Ti$_{\mathrm{Hf}}$–Si$_{\mathrm{Hf}}$ in polar orthorhombic HfO$_{2}$ (Pca2$_{1}$, No. 29) (lowest formation energy configuration for each q) was studied in r2SCAN meta-GGA (remark: the supercell may bias an open shell's anisotropy; not checked against measurements), where its lowest principal value of the elastic dipole (positive if it expands the crystal) (charge -1, Fermi level at the valence band top) equals -14.9 eV, its middle principal value of the elastic dipole (positive if it expands the crystal) (charge -1, Fermi level at the valence band top) equals -9.8 eV and its highest principal value of the elastic dipole (positive if it expands the crystal) (charge -1, Fermi level at the valence band top) equals 5.1 eV.

Within DD-r2SCAN, Pb$_{\mathrm{Al}}$ in corundum (Al$_{2}$O$_{3}$) (lowest formation energy configuration for each q) (remark: the supercell may bias an open shell's anisotropy; not checked against measurements) is found to have a lowest principal value of the elastic dipole (positive if it expands the crystal) (charge 0) of 18.6 eV, a middle principal value of the elastic dipole (positive if it expands the crystal) (charge 0) of 29.8 eV and a highest principal value of the elastic dipole (positive if it expands the crystal) (charge 0) of 29.8 eV.